When ordered In0.75Ga0.25P0.75Sb0.25 (space group Cm) is calculated with PBEsol, the ΔEf is -0.15 eV atom⁻¹. When GaAl3N3P (space group Amm2) is calculated with PET-OMat-S (machine-learned potential), the elastic Debye temperature θD is 655.3 K.